Computed values

compound & symmetry & system & theory & remark & result \\
\hline
wolframite-type magnesium molybdate & - & Sc_Mo center, 1 out of 4 & DFT-PBEsol & - & theoretical HOMO-LUMO energy gap ΔE_HL 0.000 eV \\
rock-salt lithium iodide (110) & - & 4.2 Å thin film & DFT-HSE06 & - & average distance from each atom to its closest neighbor 2.682 angstrom; extent of the slab's atomic coordinates along the surface normal 2.440 angstrom; shortest nearest-neighbor distance 2.682 angstrom \\
calcium cobalt oxide Ca2Co3O8 & C2/m & F_O center (site 1 of 3), 1 out of 16 & DFT-PBEsol & - & ΔE_sub -0.88 eV \\
CsHg2GaTe4 & I222 & (001) surface, 18.9 Å film & PBEsol+D3(BJ) & - & ionisation energy 5.29 eV \\
MgCd2Hg2S5 & I-4m2 & (100) surface, 8.3 Å film & PET-OMat-S (machine-learned potential) & - & γ_surf 0.30 J m-2 \\
CoCNO2H5Cl2 & C2/c & V_O (q = 0) center, vs. pure elements, 48 atoms/cell & DFT-HSE06 & doubtful: it includes the strain energy of another functional's geometry & formation enthalpy 4.80 eV \\
palladium platinum germanide Pd2PtGe2 & Cmc21 & (100) slab, 3.8 Å thin film & DFT-HSE06 & - & work function φ 4.76 eV \\
scandium vanadium carbide Sc2VC2 & C2/c & - & MACE-MPA-0 (machine-learned potential) & - & VRH shear modulus G 82.86 GPa; Young's modulus (Voigt–Reuss–Hill average) 206.5 GPa; ν_H 0.246; v_L (polycrystal) 7.800 km s⁻¹; polycrystalline shear wave velocity 4.527 km s⁻¹; θ_D from elastic constants 627.4 K \\
magnesium zinc oxide Mg7ZnO8 & Cm & V_Mg (q = 0) center (site 6 of 7), cell size N_atoms = 32 & DFT-HSE06 & - & average outward movement of the atoms coordinating the defect site 0.323 angstrom; largest atomic shift in the host crystal 0.354 angstrom \\
VGe2O6 & C2/c & - & PBEsol+DMFT & - & largest long-lived d-shell local moment in the paramagnetic state 0.975 Bohr magnetons; largest equal-time local magnetic moment of any d shell 1.520 Bohr magnetons \\
MoCs2Cl4I2 & I4/mmm & V_Cs (q = 0) center, vs. pure elements, 36 atoms/cell & DFT-r2SCAN & - & formation enthalpy 4.51 eV \\
intermetallic CaPdCuGa (11-20) & R3m & 4.3 Å thin film & PET-OMAD-S (machine-learned potential) & - & γ_surf 1.06 J m-2 \\
WC-type niobium(III) nitride & P-6m2 & Ni_Nb center, 1 out of 18 & HISS & - & mean density of states in a window of roughly ±0.4 eV centred on E_F 0.086 states/eV per atom \\
MnP-type palladium monosilicide & Pnma & Zn_Pd center, 1 out of 16 & DFT-r2SCAN & - & mean density of states in a window of roughly ±0.4 eV centred on E_F 0.286 states/eV per atom \\
cobalt platinum oxide CoPt2O6 & - & (10-10)-oriented slab, film thickness ~13 Å, plane indexed on the ordered lattice, Se replacing the outermost O atoms & DFT-HSE06 & - & theoretical band gap 0.00 eV \\
dicalcium stannate & Pbam & - & optB88-vdW & doubtful: it includes the strain energy of another functional's geometry & formation energy from the elements -2.78 eV per atom \\